First-principles data

r²SCAN+U run on Cr₂PbTeO₈ in Cmmm finished: total magnetic moment per atom = 0.0 μB/atom
BSE on r²SCAN run on TiNaKO₃ in C2/c finished: linear dichroism in O K-edge XAS = 2.51 Mb, BSE depth of the lowest-energy O K-edge XAS peak below the CBM = 1.2 eV
r²SCAN+U, Reuss's bound at 300 K run on WNiCa₂O₆ in P2₁/c finished: bulk modulus at 300 K (Reuss average, r2SCAN+U) = 152.9 GPa
HSE06 run on hexagonal perovskite Ta₄Ba₅O₁₅ finished: calculated direct gap Eg^dir = 4.54 eV
HSE06 run on MgCa₂BaSi₂O₈ in P3̄ finished: calculated direct gap Eg^dir = 7.13 eV
r²SCAN run on NaY(SeO3)2 in Pna21 finished: density ρ = 4.13 g/cm^3, signed distance to the hull of all other phases (positive above) = -11 meV atom⁻¹, cohesive energy (E_coh) = 4.64 eV per atom [observed: density = 4.132 g/cm³ (single crystal, calculated from X-ray cell, X-ray diffraction)]
r²SCAN, with independent particles run on AgCuLa₂ in Amm2 finished: thin-film extinction coefficient (k) at λ = 193 nm = 1.63, film n at 193 nm = 1.34
r²SCAN+rVV10 run on TaSbO₅ in C2/c, (102̄) surface finished: surface energy = 1.2 J m⁻²